At the transition-state theory on optB88-vdW//r2SCAN+rVV10 level, tetrakis(dimethylamido)hafnium adsorbed on a full inhibitor layer of chlorotrimethylsilane (bound by SiMe3Cl + H* → SiC3H9* + HCl; 2.5 per nm²) on amorphous HfO2 with 6.7 OH per nm² (1.19 nm² cell, gas at 10 Pa) (remark: not checked against measurements; one patch of a glass that a learned potential made; with estimated vibrations) shows a log10 θ$_{eq}$ of the intact molecule at 250 °C, neglecting reactions of -4.6.